Stillinger-Weber (force field) run on trigonal HgZnS2 (P3m1, No. 156), [1-100]–[11-20] shear strain: +2.25% finished: E_strain = 1.107 meV per atom, shear stress = 0.710 GPa
DFT (r2SCAN) run on orthorhombic Ti2CN (Cmmm, No. 65), [100]–[010] shear strain: +3% finished: DOS within ~0.4 eV of E_F = 0.295 states/eV per atom, E_strain = 6.011 meV per atom, shear stress = 6.547 GPa
PET-OMat-S (machine-learned potential) run on MgZnO2 (P-4m2), -2.4% biaxial strain in the (110) plane finished: E_strain = 5.319 meV per atom, average in-plane normal stress (+ tensile, − compressive) = -2.980 GPa
revPBE run on moly disulfide, freestanding sheet finished: computed band gap = 0.0 eV
PBE0@PBE run on monoclinic InGa2N3 (Cm, No. 8), (100) biaxial strain, ε = +1% finished: computed band gap = 2.1 eV
PET-OMat-S (machine-learned potential) run on tetragonal cadmium orthosilicate (I-42d, No. 122) finished: average volume per atom = 14 Å³/atom
WC run on hexagonal FeTaS4 (P-6m2, No. 187), (0001) biaxial strain, ε = +3% finished: computed band gap = 0.0 eV
optB88-vdW run on orthorhombic WMo3S8 (Pmm2, No. 25), (010) biaxial strain, ε = -1.2% finished: harmonic mean of the directional hole effective masses = 0.740 m_e
DFT (PBE) run on tetragonal BaSr2Ru3O9 (P4/mmm, No. 123) finished: net magnetic moment μ = 0.4 μB per atom
DFT (PBEsol) run on orthorhombic BaCaAu2Si2 (Pmm2, No. 25) finished: lattice constant a = 4.237 Å, b-axis length = 4.614 Å, length of lattice vector c = 7.439 Å, density = 7.164 g/cm3, mean nearest-neighbour distance = 2.728 Å, smallest first-neighbour distance of calcium = 3.311 Å
DFT (PBEsol) run on YAlO3 (R32), +2.4% uniaxial strain along [1-100], other dimensions held finished: E_strain = 6.190 meV per atom, uniaxial stress (+ tensile, − compressive) = 7.129 GPa
optB86b-vdW run on cubic CsCr2O6 (Fd-3m, No. 227), fixed CsMo2O6 cell finished: DOS within ~0.4 eV of E_F = 0.480 states/eV per atom, spin polarisation in the vicinity of the Fermi level = 76.32 %, maximum local spin moment = 0.685 Bohr magnetons
DFT (PBE) run on SrAl2SnO6 (P4/mmm) finished: formation energy per atom = -2.2 eV atom⁻¹
DFT (PBEsol) run on tetragonal BaZnAsF (P4/nmm, No. 129), -0.8% [100] uniaxial strain finished: average volume per atom = 21 Å³/atom
hybrid DFT (HSE06) run on trigonal ScGe2SbTe5 (P3m1, No. 156), +1.6% strain along the [1-100] axis, no transverse cell relaxation finished: computed band gap = 0.6 eV
PBE+D3 run on rhombohedral Cd2PI (R3m, No. 160) finished: formation energy per atom = -0.3 eV atom⁻¹
DFT (PBEsol) run on tetragonal Sr2HfZrO6 (P4/m, No. 83) finished: formation energy per atom = -3.4 eV atom⁻¹
DFT (PBE) run on orthorhombic Ag7Cu5Sn3Sb (Pmm2, No. 25), [001]–[010] shear strain: +1.12% finished: computed band gap = 0.0 eV
DFT (PBE) run on NbVC (P3m1) finished: density = 6.847 g/cm3, mean nearest-neighbour distance = 2.097 Å, lattice constant a = 3.029 Å, length of lattice vector c = 4.758 Å, mean bond length between the Nb site and its 3 nearest neighbours = 2.178 Å
DFT (PBEsol) run on cubic Ca3AsSb (Pm-3m, No. 221), -1.2% [110] uniaxial strain finished: computed band gap = 0.4 eV
PBE+D3(BJ) run on orthorhombic HfGeTe4 (Cmc2_1, No. 36), (010) biaxial strain, ε = +0.75% finished: computed lowest direct band-gap energy E_dir = 0.172 eV
DFT (PBEsol) run on cubic Pb2FeNbO6 (Fm-3m, No. 225), FM ordering finished: DOS within ~0.4 eV of E_F = 0.303 states/eV per atom, spin polarisation in the vicinity of the Fermi level = -88.60 %, maximum local spin moment = 0.908 Bohr magnetons [experiment: PbFe0.5Nb0.5O3 (alloy, rhombohedral perovskite, R3): ordered moment 0.8 μB (polycrystal, for Fe, 77 K, neutron diffraction)]
DFT (PBE) run on cubic CsRbCd2F6 (Fm-3m, No. 225), +2% [111] uniaxial strain finished: E_strain = 0.999 meV per atom, uniaxial stress (+ tensile, − compressive) = 0.999 GPa
DFT (PBEsol) run on rhombohedral iron(III) borate (R-3c, No. 167), fixed ScBO3 cell finished: mean nearest-neighbour distance = 1.539 Å, mean bond length between the Fe site and its 6 nearest neighbours = 2.111 Å